Simulation summary

We ran r2SCAN meta-GGA on TlInCl₂ (space group C2/m) and found that its effective electron mass m_n* in the direction of lowest mass is 0.26 m_e, its heaviest principal electron mass is 0.38 m_e, its electron density-of-states effective mass is 0.66 m_e, its splitting between the lowest and next conduction bands at the conduction band minimum is 1.16 eV, its closest approach in energy of the next band to the lowest conduction band in the vicinity of the CBM is 0.87 eV and its lowest hole effective mass in any crystal direction is 0.26 m_e.